Simulation summary

At the PBEsol level, Y6Pd2LiHg3 (I4mm) shows a bulk modulus of 73 GPa.
According to PET-OMat-S (machine-learned potential), Ta2Nb3VN6 (No. 187) has a bulk modulus of 326 GPa.
At the rVV10 level, Ga2Ge2TeS (P2/m) shows a bulk modulus of 35 GPa.
At the MACE-MPA-0 (machine-learned potential) level, EuCuGe3 (I4mm) shows a bulk modulus of 62 GPa.
According to PET-OMat-S (machine-learned potential), MgZn5Se4Te2 (P3m1) has a bulk modulus of 48 GPa.
According to PET-OMat-S (machine-learned potential), CaMgGa3 (I-4m2) has a bulk modulus of 48 GPa.
According to r²SCAN, Ba2ZrNbO6 (Fm-3m) has a bulk modulus of 174 GPa.
According to MACE-MPA-0 (machine-learned potential), YLiO2 (No. 194) has a bulk modulus of 92 GPa.
According to PET-OMAD-S (machine-learned potential), SrPdTe (No. 109) has a bulk modulus of 60 GPa.
At the MACE-MPA-0 (machine-learned potential) level, ordered Na0.5Li0.5BeSb (No. 164) shows a bulk modulus of 46 GPa.
According to LDA, AgCuTlInTe4 (No. 82) has a bulk modulus of 49 GPa.
At the PBEsol level, Cs2MgI4 (No. 139) shows a bulk modulus of 13 GPa.